Calculated properties

Formula	Symmetry	Method	Remark	Result
scandium tungstate	#13	r²SCAN	-	bulk over shear modulus 2.45; longitudinal sound speed 5.49 km/s; transverse sound speed 2.82 km/s; mean sound speed 3.16 km/s; Debye temperature 411 K; minimum lattice thermal conductivity 1.2 W/(m K)
MnPt₆W	#123	r²SCAN	metallic, and in good metals electrons carry most of the heat	bulk over shear modulus 2.45; longitudinal sound speed 4.50 km/s; transverse sound speed 2.31 km/s; mean sound speed 2.59 km/s; Debye temperature 311 K; minimum lattice thermal conductivity 0.83 W/(m K)
Fe₂IrW	#119	r²SCAN	-	net moment 1.09 μB per atom
Ge₂Pd₃Pt₃	#47	r²SCAN	-	nearest neighbours (Pt–Ge) 2.74 Å; nearest neighbours (Pd–Pd) 2.75 Å; nearest neighbours (Pd–Pt) 2.76 Å
Au₆Ba₂BiGa	#12	r²SCAN	-	mean Bader basin volume (Ba) 28.2 Å³; mean Bader basin volume (Au) 26.9 Å³; mean Bader basin volume (Ga) 15.5 Å³; mean Bader basin volume (Bi) 31.2 Å³
orthorhombic NbO(PO4)	Pnma	r²SCAN	-	electron mass (along b) 0.35 m_e; electron mass (along c) 24 m_e; electron mass (along a) 38 m_e
HgGa2Br8	C2/m	r²SCAN+rVV10	-	mean Bader basin volume (Hg) 21.3 Å³; mean Bader basin volume (Ga) 12.6 Å³; mean Bader basin volume (Br) 37.4 Å³
CrCoRu2	P4/mmm	r²SCAN	-	resistivity times mean free path along worst axis 7.99 ×10⁻¹⁶ Ω m²; spin polarisation of current -11 %
Nb₃O₆Zr	#148	r²SCAN	-	mean Bader charge (Zr) 2.65 e; mean Bader charge (Nb) 1.72 e; mean Bader charge (O) -1.30 e
YMn4Al8	I4/mmm	r²SCAN	-	electrons per atom (filled shells, Y 4d) 2.3; band centre from the Fermi level (filled shells, Y 4d) -2.46 eV; electrons per atom (filled shells, Mn 3d) 5.9; band centre from the Fermi level (filled shells, Mn 3d) -2.39 eV; electrons per atom (filled shells, Al 3p) 2.3; band centre from the Fermi level (filled shells, Al 3p) -3.63 eV
CeCs₂F₁₂Pd₃	#166	r²SCAN	-	mean Bader charge (Cs) 0.94 e; mean Bader charge (Ce) 2.58 e; mean Bader charge (Pd) 1.17 e; mean Bader charge (F) -0.66 e
C8H10F3N3O3	P-1	r²SCAN+rVV10	-	energy of formation -0.60 eV per atom